Computed values

| formula | system | functional | remark | stable charge state for EF from EV to EC in Si0.5Ge0.5 [e] |
|---|---|---|---|---|
| Si dangling bond (backed by three O) with added F near the interface of SiO2 on Si0.5Ge0.5(001) strained to Si | 3.2 Å into the amorphous SiO2 from interface 2 | r2SCAN | one site in one model; shallow levels aren't counted; a lower structure may be missing | 0.00 |